Calculated properties

Crystal  Symmetry  System  Functional  Remark  Result
ordered YTa$_{0.5}$Nb$_{0.5}$Sn  P$\bar{4}$m2, #115  -  SCAN  -  formation energy -0.52 eV/atom
Rb$_2$HgSe$_2$  C2/m, #12  -  HSE06  -  calculated smallest direct gap 2.389 eV; hole mass (harmonic mean over directions) 1.032 m_e
VRe  P2$_1$/m, #11  +1.5% shear, axes [010] and [100]  TPSS  -  density of states within about 0.2 eV of the Fermi level 0.584 states/eV per atom; mean Fermi velocity 5.294 10⁵ m/s
VWMnGe  F$\bar{4}$3m, #216  -  SOGGA  not the ground state; doubtful  density of states within about 0.2 eV of the Fermi level 0.830 states/eV per atom; mean Fermi velocity 3.135 10⁵ m/s; shear modulus (Hill average) 62.18 GPa; Young's modulus (Hill average) 172.3 GPa; elastic constant C11 296.3 GPa; elastic constant C12 229.0 GPa
LaGaN$_2$  P3$_1$21, #152  -  HSE06  -  calculated band gap 3.77 eV
SrLi$_2$Se$_2$  I4$_1$/amd, #141  -  revPBE0  -  calculated smallest direct gap 4.084 eV
Sr2HfSnSe6  P4mm  -  r²SCAN  -  density 5.352 g/cm³; mean distance to the nearest neighbour 2.729 Å; lattice constant a 5.206 Å; lattice constant c 10.83 Å; mean distance from the Se site to its 2 nearest neighbours 2.657 Å
LaF$_2$I  R$\bar{3}$m, #166  (0001) in-plane biaxial strain of +3%  rev-vdW-DF2  doubtful: two programs disagree under rev-vdW-DF2  calculated band gap 3.24 eV
CsKNb2O6  Amm2  -  r²SCAN  -  calculated band gap 3.03 eV
La$_3$ZnN  P4/mmm, #123  -  N12-SX  -  calculated band gap 0.00 eV
K$_2$ZrCl$_4$Br$_2$  I4/m, #87  -  HSE06  -  bulk modulus 8 GPa
ordered Hf$_{0.75}$Zr$_{0.25}$Fe$_2$  R3m, #160  -  HSE12  -  density of states within about 0.4 eV of the Fermi level 0.249 states/eV per atom; spin polarisation near the Fermi level 65.00 %; largest spin moment on one atom 2.963 μB